Computed values

With DFT-LDA, we obtain for MgHg3Se3Te (Pmm2) a reflectance at 589 nm of 46.42 %, a refractive index at 589 nm of 3.972, an extinction coefficient at 589 nm of 2.222, a refractive index at 193 nm of 1.180 and an extinction coefficient at 193 nm of 1.537.
Calculations on Cs₂HgF₆ (Fm-3m) with r2SCAN meta-GGA yield a reflectance at 589 nm of 8.980 %, a refractive index at 589 nm of 1.636, an extinction coefficient at 589 nm of 0.491, a refractive index at 193 nm of 1.534 and an extinction coefficient at 193 nm of 0.001.
Calculations on Mn₂FeGaN (P4/mmm) with DFT (PBEsol) (remark: doubtful: it relaxed to a cell whose proportions differ from the given one's by over 8%) yield a reflectance at 589 nm of 57.91 %, a refractive index at 589 nm of 2.826, an extinction coefficient at 589 nm of 3.496, a refractive index at 193 nm of 1.418 and an extinction coefficient at 193 nm of 2.613.
With r2SCAN meta-GGA, we obtain for Zr4PbCdC2 (P-6m2) (on the lattice of Zr4GeCdC2) a reflectance at 589 nm of 51.27 %, a refractive index at 589 nm of 2.772, an extinction coefficient at 589 nm of 2.920, a refractive index at 193 nm of 1.953 and an extinction coefficient at 193 nm of 1.991.
Calculations on NiPt (Amm2) (+0.5% uniaxial strain parallel to [001]) with r2SCAN meta-GGA yield a reflectance at 589 nm of 67.80 %, a refractive index at 589 nm of 2.577, an extinction coefficient at 589 nm of 4.384, a refractive index at 193 nm of 1.292 and an extinction coefficient at 193 nm of 1.610.
Calculations on TaNbRh₆ (P4/mmm) ((001) plane strained biaxially by -4.5%, remaining dimensions unchanged) with DFT (PBEsol) yield a reflectance at 589 nm of 60.76 %, a refractive index at 589 nm of 4.845, an extinction coefficient at 589 nm of 3.902, a refractive index at 193 nm of 0.842 and an extinction coefficient at 193 nm of 2.475.
With r2SCAN meta-GGA, we obtain for Ag₆ZnGa (P-6m2) (at 6 GPa) a reflectance at 589 nm of 82.77 %, a refractive index at 589 nm of 0.906, an extinction coefficient at 589 nm of 4.170, a refractive index at 193 nm of 1.084 and an extinction coefficient at 193 nm of 1.477.
With r2SCAN meta-GGA, we obtain for 1T-PdSe₂ (+2% uniaxial strain parallel to [1-100]) a reflectance at 589 nm of 65.72 %, a refractive index at 589 nm of 3.130, an extinction coefficient at 589 nm of 4.412, a refractive index at 193 nm of 1.469 and an extinction coefficient at 193 nm of 0.673.
Calculations on TiMoNiGa5 (Pmm2) with DFT (PBEsol) yield a reflectance at 589 nm of 47.14 %, a refractive index at 589 nm of 3.654, an extinction coefficient at 589 nm of 2.448, a refractive index at 193 nm of 1.442 and an extinction coefficient at 193 nm of 3.179.
With rev-vdW-DF2, we obtain for MgAl2GeO6 (P-3m1) a reflectance at 589 nm of 9.229 %, a refractive index at 589 nm of 1.870, an extinction coefficient at 589 nm of 0.058, a refractive index at 193 nm of 2.067 and an extinction coefficient at 193 nm of 0.286.
With mTASK, we obtain for Zr6GaSi (P-6m2) a reflectance at 589 nm of 52.78 %, a refractive index at 589 nm of 3.244, an extinction coefficient at 589 nm of 3.078, a refractive index at 193 nm of 1.928 and an extinction coefficient at 193 nm of 2.181.
With DFT (PBEsol), we obtain for Sr₂MnTaO₆ (Fm-3m) (remark: doubtful) a reflectance at 589 nm of 17.39 %, a refractive index at 589 nm of 2.362, an extinction coefficient at 589 nm of 0.365, a refractive index at 193 nm of 1.720 and an extinction coefficient at 193 nm of 1.441.
Calculations on Ag₃Ni₂F₇ (I4/mmm) (at 16 GPa) with DFT (PBEsol) yield a reflectance at 589 nm of 12.89 %, a refractive index at 589 nm of 2.089, an extinction coefficient at 589 nm of 0.224, a refractive index at 193 nm of 1.762 and an extinction coefficient at 193 nm of 0.526.
With MS2, we obtain for CaW2O6 (P-31m) a reflectance at 589 nm of 8.112 %, a refractive index at 589 nm of 1.796, an extinction coefficient at 589 nm of 0.008, a refractive index at 193 nm of 1.816 and an extinction coefficient at 193 nm of 0.633.
Calculations on CuAu-ordered CuInS₂ (P-4m2) with WC yield a reflectance at 589 nm of 25.07 %, a refractive index at 589 nm of 2.791, an extinction coefficient at 589 nm of 0.727, a refractive index at 193 nm of 1.954 and an extinction coefficient at 193 nm of 1.784. Experiment gives CuInS2 (chalcopyrite, I-42d) a refractive index of 2.6.
With DFT (PBEsol), we obtain for HfZrPt₂Pd₄ (P4/mmm) a reflectance at 589 nm of 61.65 %, a refractive index at 589 nm of 5.756, an extinction coefficient at 589 nm of 3.793, a refractive index at 193 nm of 1.099 and an extinction coefficient at 193 nm of 2.042.
With r2SCAN meta-GGA, we obtain for Rb2MoF6 (P-3m1) (on the lattice of Cs2MoF6) a reflectance at 589 nm of 4.450 %, a refractive index at 589 nm of 1.535 and an extinction coefficient at 589 nm of 0.000.
Calculations on Sr₂FeZnO₆ (Fm-3m) (at 6 GPa) with DFT (PBEsol) yield a reflectance at 589 nm of 38.46 %, a refractive index at 589 nm of 3.166, an extinction coefficient at 589 nm of 1.795, a refractive index at 193 nm of 1.591 and an extinction coefficient at 193 nm of 0.237.
With r2SCAN-L, we obtain for Pd₃Al (I4/mmm) a reflectance at 589 nm of 62.24 %, a refractive index at 589 nm of 2.624, an extinction coefficient at 589 nm of 3.829, a refractive index at 193 nm of 1.434 and an extinction coefficient at 193 nm of 1.395.
With LAK, we obtain for TaSi₂ (Pnma) a reflectance at 589 nm of 37.45 %, a refractive index at 589 nm of 3.409, an extinction coefficient at 589 nm of 1.536, a refractive index at 193 nm of 2.380 and an extinction coefficient at 193 nm of 3.343. Measurements on TaSi2 (P6222) find a refractive index of 3.607.
With optPBE-vdW, we obtain for InGeP (P6₃mc) a reflectance at 589 nm of 64.45 %, a refractive index at 589 nm of 3.853, an extinction coefficient at 589 nm of 4.450, a refractive index at 193 nm of 0.581 and an extinction coefficient at 193 nm of 2.188.
With vdW-DF2, we obtain for A15 Nb3Si (Pm-3n) (+2.4% biaxial strain in the (111) plane, other dimensions held) a reflectance at 589 nm of 59.29 %, a refractive index at 589 nm of 3.787, an extinction coefficient at 589 nm of 3.780, a refractive index at 193 nm of 1.638 and an extinction coefficient at 193 nm of 3.082.
Calculations on Cs4Sr2Cl4IBr3 (Amm2) with MGGAC (remark: doubtful) yield a reflectance at 589 nm of 5.461 %, a refractive index at 589 nm of 1.610, an extinction coefficient at 589 nm of 0.000 and an extinction coefficient at 193 nm of 0.102.
Calculations on MoRu₅ (Cmmm) with vdW-DF2 yield a reflectance at 589 nm of 73.45 %, a refractive index at 589 nm of 3.596, an extinction coefficient at 589 nm of 5.750, a refractive index at 193 nm of 0.618 and an extinction coefficient at 193 nm of 2.397.